DFT results

Within r2SCAN+U, Fe1 Li2 O12 Sc1 Si4 in C2, monoclinic (remark: without LO-TO splitting) is found to have a highest zone-center phonon of 1090 cm-1.